linear response in r2SCAN predicts that Nb₃BN (space group R3̄, #148) (spin-orbit: if heavy) has an electron-phonon coupling constant λ of 0.70.
DFT-HSE06 predicts that K₁₀Zn₄Ge₄Se₃S₁₄ (space group Imm2, #44) has a formation energy of -1.05 eV/atom.
r2SCAN+rVV10 predicts that CsBa₃ (space group Fm3̄m, #225) has an average volume per atom of 70.7 Å3/atom.
r2SCAN+rVV10 predicts that CdZnInOF5 (space group P21/c) has a magnetization M of 0.00 μB per atom.
r2SCAN+rVV10 gives SnIrTe (space group P2₁3, #198) an average volume per atom of 22.4 Å3/atom.
DFT-r2SCAN predicts that Be2GeSiN4 (space group Pmn21) has a formation energy of -1.08 eV/atom.
PBE0 gives ErReO5 (space group C2221) (remark: 4f moments left out) a magnetization M of 0.00 μB per atom.
r2SCAN+rVV10 gives Sr₂PaP₃ (space group C2/c, #15) a magnetization M of 0.00 μB per atom.
DFT-r2SCAN predicts that a (101̄2)-oriented TaNbN₂ surface (space group P3m1, #156) has a surface formation energy of 2.96 J/m2.
Boltzmann equation in the hybrid HSE06 gives Cs2HgSnTe4 (space group I-42m) (temperature: 300) a κ_l,avg (HSE06, T = 300 K) of 0.46 W m⁻¹ K⁻¹, a lowest directional lattice thermal conductivity at 300 K from the Boltzmann transport equation with HSE06 of 0.28 W m⁻¹ K⁻¹, a max/min LTC anisotropy at 300 K (DFT-HSE06 + BTE) of 2.96, an avg. phonon linewidth/frequency (300 K, BTE, HSE06) of 6.01 % and a κ_C/(κ_P + κ_C) at 300 K (phonon BTE, HSE06) of 15.35 %.
DFT-r2SCAN predicts that chalcopyrite BeSnAs2 (space group I-42d) has an incompressibility of 68 GPa.
DFT-r2SCAN predicts that BaMnO3 (space group P63cm) has a formation energy of -2.62 eV/atom.
r2SCAN+rVV10 predicts that BaAg₂Te₂ (space group Pnma, #62) has a magnetization M of 0.00 μB per atom.
DFT-r2SCAN predicts that Sm₆CrO₁₂ (space group R3̄, #148) (remark: 4f levels left out) has a calculated VBM–CBM gap of 0.90 eV.
DFT-r2SCAN gives ZnBeSe2 (space group P-4m2) (temperature: 300) a κ_L along the highest-κ direction at 300 K (r2SCAN, BTE) of 24.49 W m⁻¹ K⁻¹, an average LTC at 300 K excluding isotope scattering, from r2SCAN Boltzmann transport calculations of 24.74 W m⁻¹ K⁻¹, a 4-phonon to total scattering rate ratio for heat-carrying modes (phonon BTE, r2SCAN, 300 K) of 8.9 %, a Λ at κ_cum/κ_L = 0.5 (r2SCAN phonon BTE, 300 K) of 111.1 nm, a κ_L along a at 300 K (BTE, r2SCAN) of 24.49 W m⁻¹ K⁻¹ and a lattice thermal conductivity along the b axis at 300 K (BTE, r2SCAN) of 24.49 W m⁻¹ K⁻¹.
DFT-r2SCAN predicts that SrCaAgInAs2H2 (space group Pmna) has an incompressibility of 46 GPa.
DFT-r2SCAN gives Ba₃SnTe (space group Pnma, #62) a volumetric mass density of 4.45 g/cc, an E_hull (compound itself excluded from the hull) of 123 meV per atom and a crystal binding energy relative to isolated atoms of 3.52 eV/atom.
DFT-r2SCAN gives a (101̄7)-oriented TlSiTe₃ surface (space group R3̄, #148) a surface formation energy of 0.10 J/m2.
rev-vdW-DF2 predicts that SbTe₅ (space group R3̄m, #166) has a volumetric mass density of 6.57 g/cc, an E_hull (compound itself excluded from the hull) of 70 meV per atom and a DOS at the Fermi level of 0.68 per eV per atom.
DFT-r2SCAN predicts that a (110)-oriented gallium monoxide surface (space group Imm2, #44) has a surface formation energy of 1.06 J/m2.
DFT-PBEsol gives TiVPt₄ (space group Pmmm, #47) an average volume per atom of 14.6 Å3/atom.
DFT-r2SCAN predicts that Au₄Cd₃Zn (space group Cmmm, #65) has a magnetization M of 0.00 μB per atom.
r2SCAN+rVV10 predicts that AgCuZnGaS4 (space group I-4) has a volumetric mass density of 4.60 g/cc, an E_hull (compound itself excluded from the hull) of 51 meV per atom, a crystal binding energy relative to isolated atoms of 3.62 eV/atom and a DOS at the Fermi level of 0.69 per eV per atom.
DFT-PBEsol predicts that CaZn₂Ga₂Ge₂ (space group P3̄m1, #164) has a volumetric mass density of 5.40 g/cc, an E_hull (compound itself excluded from the hull) of 57 meV per atom and a DOS at the Fermi level of 0.12 per eV per atom.
DFT-PBEsol gives Pd₂Cu₅Be₅ (space group P4/nmm, #129) an incompressibility of 168 GPa.
DFT-r2SCAN predicts that Ba2ZrSbO6 (space group R3) has a formation energy of -2.90 eV/atom.
DFT-HSE06 predicts that KCaWReO8 (space group P2/c) (temperature: 300) has a lattice thermal conductivity along the most conductive direction at 300 K from the Boltzmann transport equation with HSE06 of 1.19 W m⁻¹ K⁻¹, a directionally averaged lattice thermal conductivity κ_L of the isotopically pure crystal at 300 K from the HSE06 phonon BTE of 0.91 W m⁻¹ K⁻¹, a relative weight of the four-phonon channel in the scattering of phonons that carry heat, from HSE06-based Boltzmann transport at 300 K of 23.9 %, a Λ_50 at 300 K (phonon BTE, HSE06) of 3.8 nm, a lattice thermal conductivity along the a axis at 300 K from the Boltzmann transport equation with HSE06 of 1.11 W m⁻¹ K⁻¹ and a κ_ph,b (300 K, HSE06 BTE) of 0.54 W m⁻¹ K⁻¹.
DFT-r2SCAN predicts that Y₃TaInAlSi₄ (space group Pm, #6) has a formation energy of -0.55 eV/atom.
r2SCAN+D4 gives IrAsS (space group R3m, #160) a shear elastic modulus of 64 GPa and a Young modulus of 167 GPa.
DFT-r2SCAN gives Sc₅CS₄ (space group I4/m, #87) a magnetization M of 0.00 μB per atom.
DFT-r2SCAN predicts that the (130) surface of Sr4Al6WO16 (space group I-4) (remark: perhaps lowered by a distortion) has a surface formation energy of 1.28 J/m2.
HSEsol, of the electrons alone, at long wavelengths predicts that MgCdTe2 (space group P-4m2) has a Δn of 0.014 and a refractive index (RI) of 2.449.